Simulation summary

With PBEsol, we obtain for B_Si at the (101) twin boundary in C54 TiSi2 (one solute atom per 0.80 nm², with a the shortest axis and c the longest) (remark: not checked against measurements) an impurity segregation energy at the most favourable site with respect to a substitutional lattice site in bulk TiSi2 (negative = exothermic) of -0.72 eV.